First-principles data

crystal; symmetry; theory; mean radius of the first coordination shell around the copper site [Å]
monoclinic Cu3Ni2; No. 12; GGA-PBEsol; 2.551
monoclinic CuSe; No. 12; rVV10; 2.415